First-principles data

According to r²SCAN, an orthorhombic Sc3BO6(011) slab [Pnma] has a surface energy of 1.48 J/m².
At the r²SCAN level, triclinic PdV2O6 [P-1] shows a bulk modulus of 68 GPa.
At the r²SCAN level, tetragonal Y2TaRu5B2 [P4/mbm] shows a volume of 14.4 Å³ per atom.
According to r2SCAN+rVV10, cubic Ce3HgO [Pm-3m] has a largest atomic moment of 0.87 μB, a magnetisation of 0.00 T, a size of the spin polarisation at Fermi level of 0.00 % and a lead of parallel spins over the best other order of -16 meV per magnetic atom.
At the r²SCAN level, tetragonal ScInS3 [I41/amd] shows a shear modulus of 24 GPa and a Young's modulus of 64 GPa.
At the r2SCANh level, tetragonal Ca7SnMo8O32 [I-4] shows a formation energy of -2.62 eV per atom.
At the r2SCAN+rVV10 level, CaPdF6 [R-3] shows a formation energy of -2.55 eV per atom.
According to r²SCAN, Y7Rh2Te2 [Imm2] has a shear modulus of 29 GPa and a Young's modulus of 76 GPa.
According to r2SCAN+rVV10, tetragonal KCuTe2 [P42/ncm] has a bulk modulus of 27 GPa.
At the r²SCAN level, a trigonal Ti8Al4CN3(0001) slab [P-3m1] shows a surface energy of 2.28 J/m².
At the r2SCANh level, Bi8Ga16MoS31 [P1] shows a volume of 24.6 Å³ per atom.
At the r²SCAN level, cubic Ti2IrZn [Fm-3m] (without spin polarization) shows a volume of 15.1 Å³ per atom.
At the an optimally tuned hybrid with spin-orbit coupling level, monoclinic silver metaborate [Cc] shows a calculated band gap of 4.36 eV.
At the r2SCAN+rVV10 level, hexagonal Sc3Zr2Sb3 [P63/mcm] shows a surface energy of the lowest termination of the easiest face of 0.92 J/m² and a work function of the lowest termination of the easiest face of 3.85 eV.
At the HSE06 level, tetragonal Zn6GeSi2Se12 [I-42m] shows a calculated band gap with spin-orbit coupling of 2.73 eV.
At the r²SCAN level, orthorhombic Ru3Rh5 [Pmm2] shows a bulk modulus of 302 GPa.
According to r2SCAN+rVV10, Ac3Au11 [Immm] has a bulk modulus of 105 GPa.
At the r2SCAN+rVV10 level, hexagonal ordered ThMg1.5Cd0.5 [P63/mmc] shows a formation energy of -0.06 eV per atom.
According to HSE06, Mg2Si2AsP3 [C2] has a calculated band gap of 1.93 eV.
According to a hydrogen-like model (on r2SCAN's band mass), interstitial Au in Lu3Ga5O12 [Ia-3d] (remark: a hydrogen-like estimate) has a defect's donor level, below the conduction-band bottom of 0.03 eV.
According to r2SCAN+rVV10, an orthorhombic BiSbS3(101) slab [Pnma] has a surface energy of 0.33 J/m².
According to r²SCAN, an orthorhombic Ti6ON2(001) slab [Pnnm] has a surface energy of 2.57 J/m².
According to r²SCAN, monoclinic Ca7Cu16ZnS16 [C2] has a volume of 16.9 Å³ per atom.
According to r²SCAN, hexagonal Ta4Cr3 [P6/mmm] has a largest atomic moment of 1.19 μB, a magnetisation of 0.03 T, a size of the spin polarisation at Fermi level of 5 % and a lead of parallel spins over the best other order of -4 meV per magnetic atom.